DFT results

Crystal; Symmetry; Case; Functional; Remark; Result
Al1 As1 Ga1 P1; Pmm2, No. 25; -1.6% uniaxial strain along [010]; DFT (PBEsol); -; "hole effective mass mh* harmonically averaged over directions 0.213 m_e; energy relative to the unstrained structure 2.175 meV/atom; tension-positive uniaxial stress -1.985 GPa"
thortveitite-type In₂Si₂O₇; -; -; DFT (PBE); doubtful; hole effective mass mh* harmonically averaged over directions 2.119 m_e